Computed values

PBEsol gives O5 S1 Ti1 (space group No. 62) ((001) in-plane biaxial strain of -1.6%) (remark: doubtful) a m_e* of 1.03 m_0.

PBEsol gives Ge1 O8 Ti3 (space group No. 5) (remark: doubtful) a m_e* of 1.32 m_0.